Simulation summary

Task: estimate the r²SCAN result for Au₂Cu₄Ni (space group #139).
Answer: gold electric field gradient (Vzz) 19.4 ×10²¹ V/m², Au quadrupolar asymmetry parameter ηQ 0.42, magnitude of the Au quadrupole coupling constant 257 MHz and highest ν_NQR(Au) 132 MHz

Q: What does r²SCAN give for CoIr₂Ti₃ (space group #123)?
A: The iridium electric field gradient (Vzz) is -1.30 ×10²¹ V/m² and the Ir quadrupolar asymmetry parameter ηQ is 0.00.

Task: estimate the r²SCAN+rVV10 result for BiAuF8 (space group P21/m).
Answer: gold electric field gradient (Vzz) 4.19 ×10²¹ V/m² and Au quadrupolar asymmetry parameter ηQ 0.66

Q: What does r²SCAN give for Ga₃IrNiRhTi₃ (space group #174)?
A: The iridium electric field gradient (Vzz) is 24.6 ×10²¹ V/m² and the Ir quadrupolar asymmetry parameter ηQ is 0.00.

Q: What does r²SCAN give for PtZr (space group #63)?
A: The platinum electric field gradient (Vzz) is 30.0 ×10²¹ V/m² and the Pt quadrupolar asymmetry parameter ηQ is 0.39.

Q: What does r²SCAN give for PtSn6Sb (space group C2/m)?
A: The platinum electric field gradient (Vzz) is 4.60 ×10²¹ V/m² and the Pt quadrupolar asymmetry parameter ηQ is 0.91.

Q: What does r²SCAN give for Pd₁₄PtZn (space group #123)?
A: The platinum electric field gradient (Vzz) is 2.05 ×10²¹ V/m² and the Pt quadrupolar asymmetry parameter ηQ is 0.00.

Task: estimate the r²SCAN result for Pd₂PtZn₃ (space group #123).
Answer: platinum electric field gradient (Vzz) 14.5 ×10²¹ V/m² and Pt quadrupolar asymmetry parameter ηQ 0.00

Task: estimate the r²SCAN result for Al₈Ir₂Zn₃ (space group #65).
Answer: iridium electric field gradient (Vzz) -10.4 ×10²¹ V/m², Ir quadrupolar asymmetry parameter ηQ 0.76, magnitude of the Ir quadrupole coupling constant 205 MHz and highest ν_NQR(Ir) 112 MHz

Task: estimate the r²SCAN result for PdPt₂Sc₃ (space group #164).
Answer: platinum electric field gradient (Vzz) 0.20 ×10²¹ V/m² and Pt quadrupolar asymmetry parameter ηQ 0.00

Q: What does r²SCAN+rVV10 give for As₂La₄P (space group #63)?
A: The arsenic electric field gradient (Vzz) is 1.36 ×10²¹ V/m², the As quadrupolar asymmetry parameter ηQ is 0.05, the magnitude of the As quadrupole coupling constant is 10.2 MHz, the highest ν_NQR(As) is 5.10 MHz, the phosphorus electric field gradient (Vzz) is 3.37 ×10²¹ V/m² and the P quadrupolar asymmetry parameter ηQ is 0.41.

Task: estimate the r²SCAN result for Li2AgIrF8 (space group Cmmm).
Answer: iridium electric field gradient (Vzz) -36.1 ×10²¹ V/m², Ir quadrupolar asymmetry parameter ηQ 0.80, magnitude of the Ir quadrupole coupling constant 711 MHz and highest ν_NQR(Ir) 392 MHz